Relaxed structures from a DFT study of Cl substituting for Al at the coincidence interface of Al-terminated θ-CuAl2(001) with Ta-terminated WC-type TaN(0001)

They can include metastable forms and reference structures, such as a clean host or a free molecule. Learned potentials proposed many of the starting structures, and made any amorphous part.

A slab (Al61ClCu31N45Ta60), relaxed in r2SCAN with the first 48 atoms held:
198
Lattice="6.0007 6.0007 0 -12.0015 6.0007 0 0 0 35.52" pbc="T T F"
N 1.68 2.054 13.746
N -9.531 5.256 13.701
N -1.928 5.659 13.749
N 5.671 6.046 13.747
N -4.745 6.469 13.737
N -7.523 7.259 13.728
N -5.535 9.249 13.729
N -1.137 2.862 13.8
N -3.934 3.651 13.75
N 3.668 4.057 13.757
N -6.737 4.447 13.77
N 0.883 4.844 13.791
N 2.879 6.842 13.792
N 0.071 7.654 13.776
N -2.721 8.462 13.771
Ta -2.366 4.076 15.233
Ta -5.137 4.861 15.187
Ta -7.973 5.676 15.172
Ta -0.339 6.023 15.22
Ta -10.721 6.429 15.155
Ta -3.154 6.846 15.186
Ta 1.687 8.048 15.224
Ta -8.712 8.436 15.191
Ta -3.969 9.682 15.174
Ta -6.727 10.421 15.196
Ta -1.525 1.22 15.271
Ta 0.488 3.234 15.269
Ta 2.478 5.23 15.32
Ta -5.948 7.657 15.251
Ta -1.124 8.832 15.311
Cu -6.841 4.748 17.242
Cu -3.059 8.53 17.239
Cu -9.945 7.494 17.337
Cu -5.804 11.642 17.342
Cu -2.603 2.602 17.419
Cu -0.912 4.29 17.423
Al -4.739 3.614 17.632
Al -9.335 5.018 17.601
Al -1.927 6.425 17.613
Al -4.758 6.456 17.589
Al 0.818 6.852 17.598
Al -8.035 9.699 17.561
Al -7.471 7.071 17.698
Al -5.394 9.16 17.7
Al -0.283 1.967 17.804
Al 1.44 4.119 17.8
Al 3.557 6.237 17.795
Al -1.16 8.836 18.72
Ta -1.534 1.257 6.514
Ta 0.467 3.257 6.513
Ta -2.331 4.054 6.514
Ta -5.13 4.853 6.507
Ta 2.467 5.257 6.514
Ta -7.932 5.655 6.5
Ta -0.331 6.055 6.515
Ta -10.735 6.458 6.503
Ta -3.13 6.854 6.507
Ta -5.932 7.655 6.5
Ta 1.669 8.055 6.515
Ta -8.735 8.458 6.504
Ta -1.129 8.854 6.508
Ta -3.931 9.655 6.5
Ta -6.734 10.458 6.504
N 1.665 2.059 7.98
N -1.133 2.856 7.99
N -3.932 3.654 7.987
N 3.665 4.059 7.981
N -6.732 4.454 7.979
N 0.868 4.856 7.99
N -9.534 5.257 7.973
N -1.931 5.655 7.987
N 5.665 6.059 7.98
N -4.732 6.455 7.978
N 2.867 6.856 7.99
N -7.534 7.258 7.973
N 0.069 7.655 7.988
N -2.731 8.455 7.979
N -5.534 9.258 7.974
Ta -1.528 1.251 9.416
Ta 0.472 3.252 9.416
Ta -2.326 4.05 9.414
Ta -5.126 4.849 9.405
Ta 2.473 5.251 9.417
Ta -7.927 5.65 9.396
Ta -0.326 6.05 9.416
Ta -10.729 6.452 9.399
Ta -3.126 6.85 9.405
Ta -5.927 7.65 9.397
Ta 1.674 8.05 9.416
Ta -8.729 8.453 9.401
Ta -1.125 8.849 9.409
Ta -3.927 9.65 9.396
Ta -6.729 10.452 9.401
N -9.531 5.253 10.846
N 1.668 2.058 10.859
N -1.131 2.853 10.879
N -3.93 3.651 10.87
N 3.667 4.057 10.863
N -6.73 4.449 10.861
N 0.871 4.853 10.88
N -1.928 5.653 10.87
N 5.666 6.056 10.86
N -4.731 6.454 10.858
N 2.87 6.853 10.88
N -7.53 7.255 10.851
N 0.07 7.653 10.875
N -2.726 8.454 10.861
N -5.532 9.254 10.851
Ta -1.529 1.252 12.337
Ta 0.471 3.251 12.337
Ta -2.327 4.05 12.325
Ta -5.129 4.849 12.311
Ta 2.473 5.251 12.34
Ta -7.926 5.649 12.295
Ta -0.324 6.051 12.329
Ta -10.73 6.453 12.293
Ta -3.126 6.852 12.31
Ta -5.928 7.652 12.303
Ta 1.672 8.048 12.33
Ta -8.728 8.453 12.305
Ta -1.126 8.85 12.333
Ta -3.925 9.65 12.296
Ta -6.73 10.452 12.306
Cu -3.772 1.961 19.344
Cu -9.122 8.39 19.325
Cu -6.715 10.837 19.322
Cu -6.258 5.231 19.44
Cu -0.318 5.451 19.359
Cu -3.557 7.981 19.455
Al -2.272 3.932 19.862
Al -10.598 6.283 19.892
Al -1.482 1.131 20.373
Al 0.553 3.154 20.38
Al -2.67 10.298 20.615
Al -5.531 3.093 20.743
Al 3.428 4.27 20.727
Al -4.2 5.928 20.718
Al 1.546 6.108 20.74
Al -7.368 7.179 20.653
Al -5.457 9.136 20.671
Al -1.479 7.194 20.759
Cu -3.43 2.17 21.709
Cu -0.54 5.097 21.718
Cu -9.485 8.065 21.65
Cu -6.388 11.222 21.67
Cu -6.49 5.142 21.794
Cu -3.499 8.157 21.867
Al 0.457 1.279 22.786
Al -1.463 3.131 22.943
Al -4.353 4.182 22.871
Al 1.575 4.155 22.863
Al 3.513 6.135 22.911
Al -7.371 9.155 22.91
Al -8.531 6.055 22.976
Al -5.521 7.193 23.006
Al 0.422 7.184 22.998
Al -1.51 9.096 23.008
Al -2.46 6.155 23.071
Al -4.474 10.129 23.123
Cu -3.522 2.131 24.115
Cu -9.418 8.173 24.064
Cu -6.489 11.295 24.104
Cu -6.449 5.064 24.183
Cu -0.405 5.105 24.152
Cu -3.635 8.098 24.437
Al -4.102 5.592 25.05
Al -10.449 6.239 25.088
Cu -5.866 9.13 25.107
Al 0.55 3.084 25.158
Al -1.446 1.306 25.285
Al -5.537 3.028 25.298
Al 3.645 4.118 25.296
Al 1.698 5.976 25.267
Al -7.431 7.128 25.277
Cu -2.28 3.917 25.409
Al -8.548 4.288 25.37
Cl -1.329 7.578 26.228
Cu -3.619 2.022 26.572
Cu -6.247 5.114 26.591
Cu -6.163 11.301 26.643
Al -0.556 5.188 26.666
Al -5.077 7.317 26.699
Cu -9.261 7.991 26.716
Cu -4.259 9.484 27.179
Al 1.871 4.096 27.427
Al 0.325 1.694 27.474
Al -6.998 9.216 27.503
Al -3.256 5.229 27.56
Al 3.761 6.057 27.58
Al -9.882 5.763 27.675
Al -1.829 2.997 27.852
Al -5.178 3.309 28.089
Al 1.249 6.538 28.138
Al -7.511 6.755 28.133
Al -7.913 4.006 28.177
Al -1.135 7.375 28.684
Al -3.694 7.723 28.939
Al -5.393 5.692 29.198

A slab (Al61ClCu31N45Ta60), relaxed in r2SCAN with the first 48 atoms held:
198
Lattice="6.0007 6.0007 0 -12.0015 6.0007 0 0 0 35.52" pbc="T T F"
N 1.68 2.054 13.746
N -9.531 5.256 13.701
N -1.928 5.659 13.749
N 5.671 6.046 13.747
N -4.745 6.469 13.737
N -7.523 7.259 13.728
N -5.535 9.249 13.729
N -1.137 2.862 13.8
N -3.934 3.651 13.75
N 3.668 4.057 13.757
N -6.737 4.447 13.77
N 0.883 4.844 13.791
N 2.879 6.842 13.792
N 0.071 7.654 13.776
N -2.721 8.462 13.771
Ta -2.366 4.076 15.233
Ta -5.137 4.861 15.187
Ta -7.973 5.676 15.172
Ta -0.339 6.023 15.22
Ta -10.721 6.429 15.155
Ta -3.154 6.846 15.186
Ta 1.687 8.048 15.224
Ta -8.712 8.436 15.191
Ta -3.969 9.682 15.174
Ta -6.727 10.421 15.196
Ta -1.525 1.22 15.271
Ta 0.488 3.234 15.269
Ta 2.478 5.23 15.32
Ta -5.948 7.657 15.251
Ta -1.124 8.832 15.311
Cu -6.841 4.748 17.242
Cu -3.059 8.53 17.239
Cu -9.945 7.494 17.337
Cu -5.804 11.642 17.342
Cu -2.603 2.602 17.419
Cu -0.912 4.29 17.423
Al -4.739 3.614 17.632
Al -9.335 5.018 17.601
Al -1.927 6.425 17.613
Al -4.758 6.456 17.589
Al 0.818 6.852 17.598
Al -8.035 9.699 17.561
Al -7.471 7.071 17.698
Al -5.394 9.16 17.7
Al -0.283 1.967 17.804
Al 1.44 4.119 17.8
Al 3.557 6.237 17.795
Al -1.16 8.836 18.72
Ta -1.534 1.257 6.513
Ta 0.467 3.257 6.513
Ta -2.331 4.054 6.514
Ta -5.13 4.853 6.507
Ta 2.467 5.257 6.514
Ta -7.932 5.655 6.5
Ta -0.331 6.055 6.515
Ta -10.735 6.458 6.503
Ta -3.13 6.854 6.507
Ta -5.932 7.655 6.5
Ta 1.669 8.055 6.515
Ta -8.734 8.458 6.504
Ta -1.129 8.854 6.508
Ta -3.931 9.655 6.5
Ta -6.734 10.458 6.504
N 1.665 2.059 7.98
N -1.133 2.856 7.989
N -3.932 3.654 7.987
N 3.665 4.059 7.981
N -6.732 4.454 7.979
N 0.868 4.857 7.99
N -9.534 5.257 7.973
N -1.931 5.655 7.987
N 5.665 6.059 7.98
N -4.732 6.455 7.978
N 2.868 6.856 7.99
N -7.534 7.257 7.973
N 0.069 7.655 7.988
N -2.731 8.455 7.979
N -5.534 9.258 7.973
Ta -1.528 1.251 9.416
Ta 0.472 3.252 9.415
Ta -2.326 4.05 9.414
Ta -5.126 4.849 9.405
Ta 2.473 5.251 9.417
Ta -7.927 5.65 9.396
Ta -0.326 6.05 9.416
Ta -10.729 6.452 9.399
Ta -3.126 6.85 9.405
Ta -5.927 7.651 9.397
Ta 1.674 8.05 9.416
Ta -8.729 8.452 9.401
Ta -1.125 8.849 9.409
Ta -3.926 9.65 9.396
Ta -6.729 10.452 9.401
N -9.531 5.253 10.846
N 1.668 2.058 10.859
N -1.131 2.853 10.879
N -3.93 3.651 10.87
N 3.667 4.057 10.863
N -6.73 4.449 10.861
N 0.871 4.853 10.88
N -1.928 5.653 10.87
N 5.666 6.056 10.86
N -4.731 6.454 10.858
N 2.871 6.853 10.88
N -7.53 7.255 10.851
N 0.07 7.653 10.875
N -2.726 8.454 10.862
N -5.532 9.254 10.851
Ta -1.529 1.252 12.337
Ta 0.471 3.251 12.336
Ta -2.327 4.05 12.325
Ta -5.129 4.849 12.311
Ta 2.473 5.251 12.34
Ta -7.926 5.649 12.295
Ta -0.324 6.051 12.329
Ta -10.73 6.453 12.293
Ta -3.126 6.852 12.31
Ta -5.928 7.652 12.303
Ta 1.673 8.048 12.33
Ta -8.728 8.453 12.305
Ta -1.126 8.85 12.333
Ta -3.925 9.65 12.295
Ta -6.73 10.452 12.305
Cu -9.159 8.419 19.316
Cu -6.73 10.832 19.309
Cu -3.772 1.946 19.355
Cu -6.27 5.248 19.424
Cu -0.28 5.424 19.393
Cu -3.519 7.929 19.433
Al -2.245 3.921 19.836
Al -10.628 6.325 19.847
Al -1.49 1.135 20.363
Al 0.557 3.191 20.41
Al -8.688 4.377 20.588
Al -7.392 7.214 20.611
Al -5.447 9.135 20.6
Al -5.492 3.139 20.739
Al 3.398 4.293 20.719
Al -4.201 5.89 20.684
Al 1.532 6.153 20.82
Al -1.425 7.172 20.77
Cu -9.496 8.103 21.644
Cu -6.397 11.228 21.633
Cu -3.379 2.276 21.72
Cu -0.541 5.119 21.838
Cu -6.503 5.192 21.763
Cu -3.468 8.182 21.771
Al 0.504 1.226 22.836
Al 1.545 4.208 22.913
Al 3.474 6.163 22.879
Al -5.516 7.252 22.913
Al -7.403 9.141 22.906
Al -4.481 4.269 22.985
Al -8.568 6.119 22.954
Al -1.441 9.164 22.964
Al -4.465 10.202 23.011
Al -1.392 3.119 23.082
Al -2.541 6.159 23.066
Al 0.441 7.188 23.102
Cu -6.475 11.199 24.034
Cu -9.435 8.158 24.065
Cu -3.506 2.22 24.156
Cu -6.542 5.24 24.153
Cu -3.479 8.219 24.15
Cu -0.563 5.161 24.43
Al -1.466 1.086 25.165
Al 3.521 4.232 25.218
Al -2.972 4.519 25.24
Cu -5.653 9.1 25.209
Al -5.617 3.225 25.316
Al 0.819 3.244 25.286
Al -10.492 6.21 25.305
Al -7.435 7.319 25.33
Al -2.615 10.297 25.258
Al 1.589 6.181 25.443
Al -4.678 6.401 25.36
Al -1.494 7.287 25.451
Cu -1.324 3.207 26.122
Cu -6.52 11.28 26.509
Cu -3.55 2.3 26.623
Cu -6.573 5.308 26.626
Cu -3.531 8.261 26.56
Cu -9.454 8.199 26.662
Al -0.53 5.183 27.177
Al 0.207 1.55 27.418
Al -4.603 10.208 27.435
Al -8.739 6.06 27.532
Al -7.317 9.192 27.516
Al 2.009 4.359 27.644
Al -4.476 4.493 27.598
Al 0.305 7.703 27.552
Al 3.66 6.37 27.748
Al -5.529 7.35 27.686
Al -1.709 9.506 27.714
Al -2.321 6.952 28.162
Al -1.903 2.899 28.507
Al -2.847 4.952 29.682
Cl -3.475 5.202 31.69

A slab (Al62Cu31N45Ta60), relaxed in r2SCAN with the first 48 atoms held:
198
Lattice="6.0007 6.0007 0 -12.0015 6.0007 0 0 0 35.52" pbc="T T F"
N 1.68 2.054 13.746
N -9.531 5.256 13.701
N -1.928 5.659 13.749
N 5.671 6.046 13.747
N -4.745 6.469 13.737
N -7.523 7.259 13.728
N -5.535 9.249 13.729
N -1.137 2.862 13.8
N -3.934 3.651 13.75
N 3.668 4.057 13.757
N -6.737 4.447 13.77
N 0.883 4.844 13.791
N 2.879 6.842 13.792
N 0.071 7.654 13.776
N -2.721 8.462 13.771
Ta -2.366 4.076 15.233
Ta -5.137 4.861 15.187
Ta -7.973 5.676 15.172
Ta -0.339 6.023 15.22
Ta -10.721 6.429 15.155
Ta -3.154 6.846 15.186
Ta 1.687 8.048 15.224
Ta -8.712 8.436 15.191
Ta -3.969 9.682 15.174
Ta -6.727 10.421 15.196
Ta -1.525 1.22 15.271
Ta 0.488 3.234 15.269
Ta 2.478 5.23 15.32
Ta -5.948 7.657 15.251
Ta -1.124 8.832 15.311
Cu -6.841 4.748 17.242
Cu -3.059 8.53 17.239
Cu -9.945 7.494 17.337
Cu -5.804 11.642 17.342
Cu -2.603 2.602 17.419
Cu -0.912 4.29 17.423
Al -4.739 3.614 17.632
Al -9.335 5.018 17.601
Al -1.927 6.425 17.613
Al -4.758 6.456 17.589
Al 0.818 6.852 17.598
Al -8.035 9.699 17.561
Al -7.471 7.071 17.698
Al -5.394 9.16 17.7
Al -0.283 1.967 17.804
Al 1.44 4.119 17.8
Al 3.557 6.237 17.795
Al -1.16 8.836 18.72
Ta -1.534 1.257 6.513
Ta 0.467 3.257 6.513
Ta -2.331 4.054 6.514
Ta -5.13 4.853 6.507
Ta 2.467 5.257 6.514
Ta -7.932 5.655 6.5
Ta -0.331 6.055 6.515
Ta -10.735 6.458 6.503
Ta -3.13 6.854 6.507
Ta -5.932 7.655 6.5
Ta 1.669 8.055 6.515
Ta -8.734 8.458 6.504
Ta -1.129 8.854 6.508
Ta -3.931 9.655 6.5
Ta -6.734 10.458 6.504
N 1.665 2.059 7.98
N -1.133 2.856 7.989
N -3.932 3.654 7.987
N 3.665 4.059 7.981
N -6.732 4.454 7.979
N 0.868 4.856 7.99
N -9.534 5.257 7.973
N -1.931 5.655 7.987
N 5.665 6.059 7.98
N -4.732 6.455 7.978
N 2.868 6.856 7.99
N -7.534 7.258 7.973
N 0.069 7.655 7.988
N -2.731 8.455 7.979
N -5.534 9.258 7.973
Ta -1.528 1.251 9.416
Ta 0.472 3.252 9.415
Ta -2.326 4.05 9.414
Ta -5.126 4.849 9.405
Ta 2.473 5.251 9.417
Ta -7.927 5.65 9.396
Ta -0.326 6.05 9.416
Ta -10.729 6.452 9.399
Ta -3.126 6.85 9.405
Ta -5.927 7.651 9.397
Ta 1.674 8.05 9.416
Ta -8.729 8.452 9.401
Ta -1.125 8.849 9.409
Ta -3.926 9.65 9.396
Ta -6.729 10.452 9.401
N -9.531 5.253 10.846
N 1.668 2.058 10.859
N -1.131 2.853 10.879
N -3.93 3.651 10.87
N 3.667 4.057 10.863
N -6.73 4.449 10.861
N 0.871 4.853 10.88
N -1.928 5.653 10.87
N 5.666 6.056 10.86
N -4.731 6.454 10.858
N 2.87 6.853 10.88
N -7.53 7.255 10.851
N 0.07 7.653 10.875
N -2.726 8.454 10.862
N -5.532 9.254 10.851
Ta -1.529 1.252 12.337
Ta 0.471 3.251 12.337
Ta -2.327 4.05 12.325
Ta -5.129 4.849 12.311
Ta 2.473 5.251 12.34
Ta -7.926 5.649 12.295
Ta -0.324 6.051 12.329
Ta -10.731 6.453 12.293
Ta -3.126 6.852 12.311
Ta -5.928 7.652 12.303
Ta 1.673 8.048 12.329
Ta -8.728 8.453 12.305
Ta -1.126 8.85 12.333
Ta -3.925 9.65 12.295
Ta -6.73 10.452 12.305
Cu -9.15 8.413 19.306
Cu -6.732 10.827 19.297
Cu -3.771 1.959 19.365
Cu -6.276 5.235 19.438
Cu -0.288 5.427 19.392
Cu -3.516 7.921 19.435
Al -2.242 3.92 19.839
Al -10.633 6.324 19.847
Al -1.5 1.144 20.363
Al 0.547 3.187 20.398
Al -8.684 4.382 20.599
Al -7.385 7.206 20.61
Al -5.45 9.124 20.593
Al 3.377 4.305 20.689
Al -4.212 5.895 20.705
Al -5.499 3.136 20.755
Al 1.51 6.167 20.821
Al -1.427 7.173 20.776
Cu -9.496 8.101 21.618
Cu -6.407 11.223 21.603
Cu -3.396 2.278 21.746
Cu -0.563 5.108 21.828
Cu -6.494 5.192 21.791
Cu -3.469 8.182 21.777
Al 0.495 1.225 22.791
Al 1.53 4.201 22.882
Al -8.559 6.118 22.949
Al 3.45 6.158 22.854
Al -5.521 7.258 22.943
Al -7.417 9.139 22.872
Al -4.484 4.264 23.016
Al -1.445 9.162 22.992
Al -4.461 10.207 22.985
Al -1.403 3.113 23.108
Al -2.553 6.16 23.067
Al 0.438 7.184 23.117
Cu -9.452 8.155 24.027
Cu -6.487 11.199 23.979
Cu -3.517 2.23 24.201
Cu -6.539 5.237 24.191
Cu -3.497 8.224 24.158
Cu -0.579 5.168 24.421
Al -1.526 1.011 25.165
Al 3.522 4.2 25.211
Cu -5.673 9.111 25.156
Al 0.816 3.248 25.261
Al -3.026 4.591 25.282
Al -10.495 6.187 25.253
Al -7.454 7.315 25.327
Al -2.617 10.303 25.27
Al -5.639 3.222 25.384
Al 1.553 6.153 25.467
Al -4.746 6.48 25.474
Al -1.541 7.281 25.461
Cu -1.377 3.164 25.941
Cu -6.519 11.244 26.439
Cu -9.45 8.181 26.602
Cu -3.578 8.324 26.568
Cu -3.582 2.256 26.669
Cu -6.575 5.32 26.682
Al -0.652 5.103 27.169
Al 0.257 1.476 27.356
Al -8.758 6.051 27.531
Al -7.345 9.207 27.509
Al -4.642 10.242 27.463
Al 0.254 7.601 27.584
Al 1.871 4.257 27.66
Al -4.484 4.4 27.706
Al 3.594 6.187 27.67
Al -1.672 9.425 27.682
Al -5.533 7.384 27.917
Al -2.56 6.802 28.081
Al -1.79 2.685 28.369
Al -2.511 4.719 29.66
Al -4.557 6.059 29.908
